First-principles data

- interfacial N dangling bond backed by three Al, with F added, in Al2O3/Al0.25Ga0.75N(0001), 1.3 Å into the Al0.25Ga0.75N from its (000-1) nitrogen-face interface with Al2O3 (interface 2): DFT (r2SCAN) (remark: one site in one model; the site was built around H, so may be tight; a lower structure may be missing; the passivant doesn't stay bonded at the defect; the defect moves or rebonds away from this site; not checked against measurements) binding energy (positive if bound) relative to interstitial F 5.1 Å into the Al0.25Ga0.75N (Fermi level at mid-gap of Al0.25Ga0.75N) 1.59 eV, binding energy (positive if bound) relative to interstitial F 5.1 Å into the Al0.25Ga0.75N (Fermi level at the CBM of Al0.25Ga0.75N) 1.56 eV